DFT results

formula & symmetry & system & functional & result \\
\hline
LaIrSb & P-62m & - & DFT (PBEsol) & volume per atom 22.4 Å3/atom \\
Pt$_7$AlGe$_2$ & I4/mmm & (100)-oriented surface, 6.0 Å thin film & r2SCAN meta-GGA & average distance from each atom to its closest neighbor 2.519 Å; slab thickness between the outermost nuclei 4.381 Å; minimum nearest-neighbour distance 2.433 Å \\
SrPd$_2$GaSi & P4/nmm & (100)-oriented surface, 4.3 Å thin film & DFT (PBEsol) & density of states within about 0.2 eV of the Fermi energy 0.440 states/eV per atom \\
ZrSnS$_2$Se$_2$ & P-1 & - & r²SCAN+D3(BJ) & cell length a 3.729 Å; unit cell dimension b 6.560 Å; unit-cell edge length c 12.65 Å \\
Sc2InAlC & P4/mmm & Sn substituting for In, 1 in 6 & r2SCAN meta-GGA & ΔE$_{sub}$ -0.22 eV \\
K$_2$HgCl$_4$ & C2/m & (010)-oriented surface, 10.4 Å thin film & WC & calculated VBM–CBM gap 2.73 eV \\
Pd4Ni5 & I4/mmm & - & vdW-DF-cx & density of states within about 0.4 eV of the Fermi energy 1.487 states/eV per atom; spin polarization ratio near the Fermi energy -59.03 %; largest single-site spin moment (m$_{max}$) 0.747 μB \\
CdSeO4 & Pmn21 & - & DFT (PBEsol) & volume per atom 13.6 Å3/atom \\